DFT results

compound, symmetry, method, remark, energy of mixing from BaCuAs and BaAuAs in the P63/mmc structure [meV/atom]
Ba2CuAuAs2, C2/m, GAM, doubtful: it includes the strain energy of another functional's geometry, 3.124